DFT results

| compound | space group | case | method | remark | result |
|---|---|---|---|---|---|
| Ba2GaGeN | P21/m | Si on Ga's site | DFT-HSE06 | - | (+1/0) CTL above the VBM 0.38 eV; (+1/0) CTL below the CBM 0.00 eV |
| LaCOB (Ca4LaO(BO3)3) | Cm, #8 | O-site F (F_{O}), Wyckoff site 2a, x = 0.17, y = 0, z = 0.08 | r2SCAN with HSE06 band edges | - | number of unpaired electrons (q = +1) 0.00; number of unpaired electrons (q = 0) 1; number of unpaired electrons (q = -1) 0.00 |
| CoGe3Nd (101) | I4mm, #107 | outermost layer a half-occupied layer of Nd, subsurface Ge | DFT-r2SCAN | - | vacuum work function 3.22 eV |
| zinc-blende InSb | F-43m | Mg on In's site, in the growth that favours it most | r2SCAN+rVV10 with HSE06 band edges | - | defect formation energy of the 0 charge state for EF at the valence band edge 0.57 eV; defect formation energy of the -1 charge state for EF at the valence band edge 0.59 eV |
| As4Ga3In | P-43m, #215 | As vacancy defect (Vac_{As}) | r2SCAN+rVV10 with HSE06 band edges | - | (+1/0) CTL above the VBM 0.54 eV; (+1/0) CTL below the CBM 0.45 eV; (0/-1) CTL above the VBM 0.71 eV; (0/-1) CTL below the CBM 0.28 eV; (-1/-2) CTL above the VBM 0.96 eV; (-1/-2) CTL below the CBM 0.04 eV |
| trigonal LN | - | Nb-site Ru (Ru_{Nb}) | r2SCAN with HSE06 band edges | further charges may be stable | zero-phonon energy for hole capture at a centre of charge -1 3.20 eV; Franck-Condon shift dFC for capture of a hole by a center of charge -1 0.77 eV; average phonon energy ⟨ħω⟩ for hole trapping at a defect of charge -1 82 meV; Huang–Rhys factor S (lower bound, hole capture, q = -1) 9.5; classical nonradiative hole-trapping barrier (defect charge -1 before capture) 1.90 eV; PL peak position for radiative hole capture by the -1 charge state 2.42 eV |
| Bi2MgO4 | C2/m, #12 | native Mg interstitial (Mg_{i}) | r2SCAN with HSE06 band edges | further charges may be stable | (+2/+1) CTL above the VBM 2.70 eV; (+2/+1) CTL below the CBM 0.53 eV; (+1/0) CTL above the VBM 3.09 eV; (+1/0) CTL below the CBM 0.14 eV |
| AlBa | R-3m, #166 | - | r2SCAN+rVV10 | - | Al–Al nearest-neighbor distance 2.64 Å; nearest-neighbour Ba–Al distance 3.59 Å |
| rhombohedral lanthanum aluminum oxide | - | interstitial Ti (Ti_{i}) diffusion, charge state +4 | DFT-r2SCAN | In r2SCAN a form with the displaced host atom further from the guest, or the host further rearranged, lies up to 0.3 eV below the lowest compact form | migration barrier for 3D diffusion 2.42 eV |
| olivine-type GeMg2S4 | - | native S interstitial (S_{i}), growth conditions most conducive to defect formation | r2SCAN with HSE06 band edges | - | defect formation energy of the -2 charge state for EF at the valence band edge 7.74 eV |
| 4H-carborundum | P63mc, #186 | Ga-vacancy pair (Ga_{Si}–Vac_{C}) | DFT-HSE06 | - | binding energy Eb for Ga_{Si}⁻¹ + Vac_{C}⁺² → (Ga_{Si}-Vac_{C})⁺¹ (isolated defects minus complex) 1.91 eV; binding energy Eb for Ga_{Si}⁻¹ + Vac_{C}⁺¹ → (Ga_{Si}-Vac_{C})⁰ (isolated defects minus complex) 1.50 eV; binding energy Eb for Ga_{Si}⁻¹ + Vac_{C}⁰ → (Ga_{Si}-Vac_{C})⁻¹ (isolated defects minus complex) 0.79 eV |
| Li4O5W | P-1, #2 | O vacancy defect (Vac_{O}), 2i site at (0.28, 0.01, 0.25) | r2SCAN with HSE06 band edges | further charges may be stable | PL band width W(300 K) for hole capture by the +1 state 0.75 eV |